Calculated properties

## RbLiCoO2 (space group #66)
PBE+U results
lattice parameter a: 9.173 Å
lattice constant b: 9.337 Å
c: 6.636 Å

## NaNbNCl (space group #187)
DFT-PBEsol results
lattice parameter a: 3.095 Å
c: 14.14 Å
volumetric mass density: 4.681 g/cm3
average nearest-neighbor distance: 2.387 Å

## Hf2SiN4 (space group #227), +3% biaxial strain in the (111) plane
DFT (r2SCAN) results
lattice parameter a: 8.749 Å
volumetric mass density: 8.761 g/cm3
average nearest-neighbor distance: 1.953 Å
smallest first-neighbour distance of hafnium: 2.204 Å
longest center-to-vertex distance in the Hf coordination polyhedron: 2.210 Å
strain along the (111) plane normal: -1.741 %

## MnFeGe2 (space group #4)
DFT-PBE results
lattice parameter a: 4.709 Å
lattice constant b: 4.713 Å
c: 4.714 Å
volumetric mass density: 8.127 g/cm3
average nearest-neighbor distance: 2.389 Å
lattice angle β of the conventional cell: 90.40 degrees

## Ga5Al3Se6S2 (space group #156), +2% biaxial strain in the (0001) plane
PBE+D3(BJ) results
lattice parameter a: 3.792 Å
c: 31.49 Å
volumetric mass density: 4.096 g/cm3
average nearest-neighbor distance: 2.455 Å
smallest first-neighbour distance of aluminum: 2.466 Å
longest center-to-vertex distance in the Al coordination polyhedron: 2.560 Å

## ordered Ge1.5Si1.5N4 (space group #6), -3% uniaxial strain along [001]
DFT-PBEsol results
lattice parameter a: 7.836 Å
lattice constant b: 3.007 Å
c: 7.612 Å
volumetric mass density: 4.370 g/cm3
average nearest-neighbor distance: 1.763 Å
smallest first-neighbour distance of nitrogen: 1.725 Å

## YSc4In2N7 (space group #160), -3% biaxial strain in the (11-20) plane
DFT-PBEsol results
lattice parameter a: 3.199 Å
c: 53.33 Å
volumetric mass density: 6.141 g/cm3
average nearest-neighbor distance: 2.206 Å
smallest first-neighbour distance of yttrium: 2.291 Å
longest center-to-vertex distance in the Y coordination polyhedron: 2.343 Å

## Y2Ru2GeSi (space group #31), +0.5% uniaxial strain along [100]
DFT-PBE results
lattice parameter a: 4.386 Å
lattice constant b: 7.029 Å
c: 7.191 Å
volumetric mass density: 7.201 g/cm3
average nearest-neighbor distance: 2.640 Å
smallest first-neighbour distance of germanium: 2.546 Å